First-principles data

Calculations on the gas-phase dissociative ionization e⁻ + Si(iBu)Cl3 → SiCl3 + iBu⁺ (rearranged) + 2 e⁻ with B2GP-PLYP-D3(BJ)//ωB97X-D3(BJ) (remark: not checked against measurements) yield a 0 K thermochemical threshold energy of 10.30 eV. With r²SCAN+rVV10, we obtain for the reaction O-H* + HfCl4 → O-HfCl3* + HCl at a full inhibitor layer of benzenethiol (bound by PhSH + OH* → C6H5S* + H2O; 4.2 per nm²), less one molecule per cell, on non-crystalline HfO₂ with 6.7 surface OH groups per square nanometer (1.19 nm² cell) (remark: not checked against measurements; one patch of a glass that a learned potential made) a reaction energy between isolated reactants and isolated products of 0.58 eV.